Formula & Symmetry & Functional & Formation enthalpy [eV/atom] \\
\hline
intermetallic TiCoAl$_2$ & Cmcm, no. 63 & DFT (r2SCAN) & -0.42 \\
Cs$_2$VI$_2$Cl$_3$ & Cmmm, no. 65 & r2SCAN+U+rVV10 & -1.66 \\
lithium mercury chloride (LiHgCl$_3$) & I-4m2, no. 119 & r2SCAN+rVV10 & -1.31 \\
scandium nickel copper silicide (Sc$_2$Ni$_2$CuSi$_5$) & Ibam, no. 72 & DFT (r2SCAN) & -0.61 \\